{"compound": "CFTSe (Cu2FeSnSe4)", "space_group": "#42", "system": "-0.8% biaxial strain in the (100) plane", "method": "GGA-PBE", "N(E) within ~0.4 eV of EF [states/eV per atom]": 0.412, "maximum local spin moment [Bohr magnetons]": 3.105, "E_strained − E_unstrained [meV per atom]": 0.926, "avg. in-plane stress (+ = tension) [GPa]": -0.772}
{"compound": "Hf2ZrSiO8", "space_group": "#119", "system": "+0.75% biaxial strain in the (001) plane", "method": "GGA-PBEsol", "a-axis lattice constant [Å]": 6.773, "c [Å]": 6.351, "crystal density [g/cm³]": 6.887, "mean distance to the closest neighbouring atom [Å]": 1.846, "shortest O nearest-neighbour distance [Å]": 1.658, "out-of-plane strain normal to (001) [%]": -0.486}
{"compound": "Ag6GaSb", "space_group": "Pmm2", "system": "-1.5% uniaxial strain along [100]", "method": "r²SCAN", "a-axis lattice constant [Å]": 4.657, "lattice parameter b [Å]": 6.131, "c [Å]": 5.094, "crystal density [g/cm³]": 9.577, "mean distance to the closest neighbouring atom [Å]": 2.878, "shortest Ag nearest-neighbour distance [Å]": 2.848}
{"compound": "Mn2IrCo", "space_group": "#12", "system": "+2% biaxial strain in the (001) plane", "method": "GGA-PBEsol", "remark": "not the ground state; doubtful", "net magnetic moment μ [μB/atom]": 0.39}